DFT results

Q: What does r²SCAN give for a (010) slab of Sc5S6 [No. 12] (10.9 Å thick film)?
A: The density of states within about 0.2 eV of the Fermi energy is 0.539 states/eV per atom.

Q: What does r²SCAN give for a (100) slab of TiV3 [No. 129] (8.9 Å thick film)?
A: The density of states within about 0.2 eV of the Fermi energy is 1.215 states/eV per atom.